Computed values

the reaction Al(N(CH3)2)Br* → Al(N(CH3)2)* + Br* on Al-terminated D023-ZrAl3(110) by harmonic transition-state theory on optB88-vdW//rev-vdW-DF2 (remark: the same calculation in rev-vdW-DF2 missed its lab check on barriers) → base-10 logarithm of the forward reaction rate constant in s⁻¹ at 200 °C 7.0, base-10 logarithm of the forward reaction rate constant in s⁻¹ at 300 °C 8.0, base-10 logarithm of the forward reaction rate constant in s⁻¹ at 400 °C 8.7, lg(k<sub>rev</sub>/s⁻¹) at 300 °C, site-normalised, unit coverages 11.5